{"formula": "indium oxybromide", "sg": "Pmmn", "xc": "r2SCAN+rVV10", "magnetization M [μ_B/atom]": 0.00}
{"formula": "GaSiS", "sg": "R3̄m", "xc": "HSE06", "calculated E_g [eV]": 1.85}
{"formula": "Sc₄As₃Se", "sg": "Cmmm", "xc": "r²SCAN", "density ρ [g/cm3]": 4.91, "E_coh [eV atom⁻¹]": 5.10, "density of states at the Fermi level [per eV per atom]": 0.238}
{"formula": "Hg3BeTe4", "sg": "P-43m", "xc": "HSE06+D3", "calculated minimum direct energy gap [eV]": 1.10, "calculated energy gap including spin-orbit interaction [eV]": 0.80, "density ρ [g/cm3]": 7.78, "energy above the convex hull of competing phases [meV/atom]": 28}
{"formula": "Co₂Be", "sg": "I4/mmm", "xc": "r²SCAN", "average energy of a set of vacancies [eV]": 1.72}
{"formula": "HgZn₂Te₃", "sg": "Cc", "case": "(010)-oriented surface", "xc": "r2SCAN+rVV10", "remark": "on (010), S next to Zn, H to Te", "activation energy for H₂S dissociation from the gas phase (this run's DFT functional) [eV]": 0.36, "H₂S dissociation barrier relative to the adsorbed molecule at the DFT level used [eV]": 1.04, "transition state energy E_TS of H₂S cleavage (this trial's XC functional) [eV]": 0.36, "dissociative adsorption energy of H₂S (adjacent fragments) with the functional used in this run [eV]": 0.09}
{"formula": "CaPd₂Al₃", "sg": "P6/mmm", "case": "(202̄1)-oriented surface", "xc": "r²SCAN", "surface energy per unit area [J/m^2]": 1.29}
{"formula": "BiCo2O6", "sg": "P-31m", "case": "(0001) surface", "xc": "r²SCAN", "surface energy per unit area [J/m^2]": 0.68}
{"formula": "Hg₂CdSe₃", "sg": "Cc", "xc": "r²SCAN", "average volume per atom [Å3/atom]": 29.3}
{"formula": "ZrHg₃", "sg": "Pm3̄m", "xc": "PBEsol", "bulk modulus [GPa]": 103}
{"formula": "Ca2GaSnN", "sg": "P21/m", "xc": "r²SCAN", "average volume per atom [Å3/atom]": 21.4}
{"formula": "Ag2MgGeO4", "sg": "Pc", "case": "(10-1) surface", "xc": "r²SCAN", "remark": "may be polar", "surface energy per unit area [J/m^2]": 0.94}
{"formula": "K2MgSnS4", "sg": "I-4", "case": "(100) surface", "xc": "r²SCAN", "surface energy per unit area [J/m^2]": 0.42}
{"formula": "CoGa3", "sg": "P42/mnm", "xc": "r²SCAN", "density ρ [g/cm3]": 7.28, "energy above the convex hull of competing phases [meV/atom]": -31, "E_coh [eV atom⁻¹]": 3.50, "density of states at the Fermi level [per eV per atom]": 0.20}
{"formula": "Cu₂HgGeSe₃S", "sg": "Cm", "case": "(001)-oriented surface", "xc": "r²SCAN", "remark": "on the first side of (001), C next to Cu, H to Cu and Se", "dissociation barrier of adsorbed CH₄ (r2SCAN) [eV]": 2.13, "r2SCAN E_act for surface dissociation of CH₄ (gas-phase initial state) [eV]": 2.059, "energy of dissociatively adsorbed CH₄ with adjacent fragments, using the r²SCAN functional [eV]": 2.02, "CH₄ dissociation TS energy (r2SCAN) [eV]": 2.06}
{"formula": "ZnInAlS₄", "sg": "P2₁/m", "xc": "r2SCAN+rVV10", "bulk modulus [GPa]": 48}
{"formula": "AgIn7Te4Se16", "sg": "I-4", "xc": "r2SCAN+rVV10", "magnetization M [μ_B/atom]": 0.07}
{"formula": "Ni3P-type Ta₃Ge", "case": "Sᵢ", "xc": "r²SCAN", "remark": "for that concentration alone", "binding energy E_b of one inserted S atom [eV]": -0.91}
{"formula": "Ba₄YCuW₂O₁₂", "sg": "R3̄m", "case": "element: Cu", "xc": "r2SCAN, harmonic", "min ω_opt(Γ) (r2SCAN, < 0 if imaginary) [cm-1]": -51, "largest vibrational wavenumber at the Brillouin-zone centre (r2SCAN, LO shift omitted) [cm-1]": 821, "r2SCAN frequency of the softest cell-doubling mode (imaginary shown as negative) [cm-1]": -46, "frequency of the leading phonon instability in r²SCAN (negative, 0 if no mode is unstable) [cm-1]": -51, "maximum phonon frequency (r2SCAN) [cm-1]": 821}
{"formula": "Sc₃NiGe₃", "sg": "C2/m", "case": "(001)-oriented surface, NSP calculation", "xc": "r²SCAN", "surface energy per unit area [J/m^2]": 1.34}
{"formula": "RbYTe₂", "sg": "R3̄m", "xc": "r2SCAN+rVV10", "calculated E_g [eV]": 1.62}
{"formula": "CaCu₂O₂", "sg": "I4₁/amd", "case": "(100)-oriented surface", "xc": "r²SCAN", "surface energy per unit area [J/m^2]": 0.76}
{"formula": "La₃SbI₃", "sg": "I4₁32", "case": "(310)-oriented surface", "xc": "r²SCAN", "surface energy per unit area [J/m^2]": 0.38}
{"formula": "Na₂MgSnTe₄", "sg": "C2", "xc": "HSE06", "calculated minimum direct energy gap [eV]": 1.95, "calculated energy gap including spin-orbit interaction [eV]": 1.49}
{"formula": "HgCd₄O₅", "sg": "I4/m", "xc": "r²SCAN", "remark": "99% if the elements aren't told apart", "Wulff area fraction of the main facet family [%]": 67}
{"formula": "magnesium orthotellurate", "sg": "R3̄", "case": "(112̄0)-oriented surface, atoms: as cut", "xc": "r2SCAN+rVV10", "semi-local DFT ionization potential (IP) [eV]": 4.33, "electron affinity E_ea calculated with a semilocal XC functional [eV]": 0.26}
{"formula": "Ti24Ga8C16O", "sg": "P3m1", "case": "no spin", "xc": "r²SCAN", "formation enthalpy [eV atom⁻¹]": -0.97}
{"formula": "In₄As₃P", "sg": "P4̄3m", "xc": "HSE06", "calculated E_g [eV]": 0.66}
{"formula": "Tb₃SnTe₂", "sg": "C2/c", "xc": "r2SCAN+rVV10", "average volume per atom [Å3/atom]": 29.4}
{"formula": "Ba₂CaMoO₆", "sg": "Fm3̄m", "case": "(100)-oriented surface", "xc": "the study of adsorption in HSE06 (starting from r2SCAN's structures)", "CO adsorption energy (HSE06) [eV]": -0.22}
{"formula": "Sc₃Te₄", "sg": "R3m", "xc": "r2SCAN+rVV10", "average volume per atom [Å3/atom]": 28.7}
{"formula": "LiScS₂", "sg": "R3̄m", "xc": "HSE06", "magnetization M [μ_B/atom]": 0.00}